Task: estimate the DD-PBE0 on HSE06 geometries result for the Zr_Si–Cu_i center in α-quartz SiO2 (space group P3221, trigonal) (charge +2, spin 1/2, about C1 symmetry, nucleus: O with 2 Si at 1.64 to 1.66 Å and 1 Cu at 2.28 Å, 2.28 Å from the atom with the most spin).
Answer: isotropic ¹⁷O hyperfine coupling a -14.6 MHz, axial ¹⁷O hyperfine coupling b (A∥ = a + 2b) -3.95 MHz, quadrupole coupling eQVzz/h of ¹⁷O -4.82 MHz and net spin on the atom (in its Voronoi cell) 0.017 electrons

Task: estimate the r²SCAN+rVV10 result for the band of the Si-N stretch of NH2 bonded to Si (mixed with the motion of the slab's own bonds; the higher in wavenumber of 2 such; 2 modes per cell) at the reacting site after the step N-H* + SiMe3(NMe2) → N-SiMe3* + HNMe2 on a-Si3N4 with NH2 and NH surface densities of 4.3 and 4.3 nm⁻² (cell area 1.2 nm²) (remark: not checked against measurements; one small patch, and a learned potential made the glass; the product may have lower forms).
Answer: infrared intensity (per cell, field normal to the surface) 41 km/mol